Mg$_2$MnCdSeTe$_3$ [Pm], at the lattice parameters of Mg$_2$CdHgSeTe$_3$ / PBEsol+DMFT / calculated band gap: 1.75 eV